First-principles data

ωB97X-D3(BJ) run on gaseous As(CF3)2⁻, singlet, anion of: bis(trifluoromethyl)arsenic finished: r(As-C) (center to ligand) = 1.991 angstrom, C–As–C angle = 94 degrees